PBEsol predicts that polar orthorhombic ZrO$_{2}$ (space group 29) with cation-site Al at 6.25% and compensating O vacancies on 1.56% of the O sublattice (single-domain (111) epitaxial film at -1% in-plane biaxial strain, single Zr$_{30}$Al$_{2}$O$_{63}$ SQS, 1 ∥ long axis, 3 ∥ polarization defined relative to the fluorite phase) (remark: not checked against measurements) has an elastic stiffness coefficient c44 (Voigt notation) of 64 GPa, an elastic stiffness coefficient c55 (Voigt notation) of 20 GPa and an elastic stiffness coefficient c66 (Voigt notation) of 78 GPa. rev-vdW-DF2//r2SCAN+rVV10 gives the reaction GeH4 → GeH3* + H* (opening one of the surface's Si-Si bonds) on 2×1-reconstructed Si(100) with both atoms of each dimer terminated by one H apiece (slab cell with a surface area of 1.18 nm²) (remark: r2SCAN+rVV10 missed its lab check on barriers) an E$_{a}$ from the adsorbed state of 2.19 eV and a TS energy relative to separated reactants of 1.99 eV. r2SCAN+rVV10 predicts that a 5-layer stack of WS2 in AbA CaC BcB CbC BcB stacking (sites labeled bottom to top, uppercase for anions and lowercase for cations) has a vdW gap d$_{vdW}$ between layers 1 and 2 from the bottom (atomic plane to atomic plane) of 3.126 angstrom, a vdW gap d$_{vdW}$ between layers 2 and 3 from the bottom (atomic plane to atomic plane) of 3.117 angstrom, a vdW gap d$_{vdW}$ between layers 3 and 4 from the bottom (atomic plane to atomic plane) of 3.126 angstrom and a vdW gap d$_{vdW}$ between layers 4 and 5 from the bottom (atomic plane to atomic plane) of 3.135 angstrom. r2SCAN predicts that Sn_Ga with added H near the a-HfO$_{2}$/a-InGaZnO$_{4}$ interface (depth in a-InGaZnO$_{4}$ = 2.9 Å, relative to interface 1) (remark: one site in one model; this method missed its lab check) has an O–H interatomic distance, q = +2 of 1.005 angstrom, a harmonic ν(O-H) at charge state +2 of 2913 cm⁻¹, an anharmonic O-H stretch wavenumber, charge state +2 of 2461 cm⁻¹, a harmonic O-D stretching-mode wavenumber in the +2 charge state of 2121 cm⁻¹ and an anharmonic stretch wavenumber of the O-D bond, charge +2 of 1889 cm⁻¹. HSE06 on r2SCAN geometries predicts that a Ga atom (bonded to 4 O; 3.95 Å from the defect) at interstitial H (charge -1; as a hydroxyl; nearest metals Ga at 2.3 Å, Zn at 2.4 Å, Ga at 2.5 Å, Ga at 2.6 Å and Ga at 2.7 Å) in amorphous Ga-Zn oxide (Ga:Zn = 5:1) (remark: such values missed their lab check; a learned potential made the glass; metals trap two of the electrons, and in HSE06 such forms are almost never as stable as charge +1; includes a lasting rearrangement of the glass) has a ⁷¹Ga QCC (C_Q) of -20.4 MHz. rev-vdW-DF2 predicts that the (10$\bar{1}$0) face of TaSi$_{2}$ (P6$_{4}$22, hexagonal) (outer planes as cut: Ta2/Si/Si2/Ta at depths of 0.0/0.8/1.4/2.1 Å) (remark: not checked against measurements) has a surface energy per unit area (at mid-range chemical potentials) of 3.4 J m⁻², a surface energy per unit area (Si-poor limit) of 3.2 J m⁻² and a surface energy per unit area (Si-rich limit) of 3.5 J m⁻². r2SCAN ΔSCF on r2SCAN+rVV10 geometries predicts that a C atom (bonded to H, 2 C and Ru, and to Hf of the surface) of intact adsorbed RuCp2 on surface-hydroxylated m-HfO$_{2}$($\bar{1}$11) (2.3 OH_t and 2.3 OH_br per nm²) (coverage = 0.76/nm2) (remark: its lab check passed, but had no case like this) has a C 1s core-level binding energy (CLBE, from the surface's pre-adsorption vacuum level, aligned to one measured peak) of 289.70 eV. LAK on r2SCAN geometries gives an In atom (neighbours O at 2.11, 2.11, 2.17, 2.19 and 2.34 Å; H at 2.38 Å; nearest metal Ga at 2.84 Å; 2.38 Å from the defect) at interstitial H (charge 0; as H on metal; nearest metals Zn at 1.8 Å, In at 2.4 Å, Zn at 2.6 Å, In at 2.7 Å and Zn at 2.8 Å) in reduced-density amorphous InGaZnO$_{4}$ (ρ = 5.24 g cm⁻³) (remark: a learned potential made the glass; the structure isn't a minimum in HSE06; this form is never the stable one in HSE06) a spin-up minus spin-down s-electron count in the atomic PAW sphere of -0.001 electrons, a p component of the local spin magnetization in the PAW sphere of 0.003 electrons and a d contribution to the atomic spin moment inside the PAW sphere of 0.006 electrons. r2SCAN+rVV10 gives polar orthorhombic Hf$_{0.5}$Zr$_{0.5}$O$_{2}$ (space group 29) with cation-site Y at 6.25% and compensating O vacancies on 1.56% of the O sublattice (zero external stress, random alloy modelled by one Hf$_{15}$Zr$_{15}$Y$_{2}$O$_{63}$ SQS) a cell volume normalized per cation site of 33.86 Å3 and an avg. polar displacement of anions vs. ideal fluorite lattice sites of 0.272 angstrom. RPBE//r2SCAN+rVV10 gives the reaction O-MoCl4* + HCOOH → O-MoCl3(O2CH)* + HCl (co-reactant's ligand exchange; following O-H* + MoCl5 → O-MoCl4* + HCl; the grafted Mo is bonded to one O of the surface) on α-cristobalite SiO2(101) with 4.9 single silanols per nm² (1.63 nm² cell) (remark: not checked against measurements; includes a rearrangement after desorption) an E$_{des}$ (product) of -0.49 eV. PBE0-D3(BJ)//ωB97X-D3(BJ) gives the gas-phase dissociative ionization e⁻ + Ge(NHMe)(NEtMe) → Ge(NHMe)⁺ + NEtMe + 2 e⁻ (remark: not checked against measurements) a thermodynamic threshold (T = 0 K) of 9.61 eV. LDA gives gallium-doped wurtzite ZnO (4.17% of the cation sites) with 2.08% compensating cation vacancies (fully relaxed, single Zn$_{45}$Ga$_{2}$O$_{48}$ SQS, single domain) (remark: not checked against measurements) a piezoelectric stress constant e33 of 1.28 C m⁻², a piezoelectric stress constant e31 of -0.77 C m⁻², a piezoelectric stress constant e15 of -0.51 C m⁻² and a clamped-film piezoelectric coefficient e$_{31}$,f of -1.42 C m⁻².